{"compound": "bare Ir(111)", "system": "As atom (bonded to 3 H, and to Ir of the surface) of intact adsorbed AsH3, coverage 0.98 per nm²", "method": "r²SCAN+rVV10", "remark": "at best metastable, as a reacted form is lower", "bond length As-H [Å]": 1.50, "bond length As-Ir (to the surface) [Å]": 2.37, "height above the adsorbate-free surface's top heavy atom [Å]": 2.5}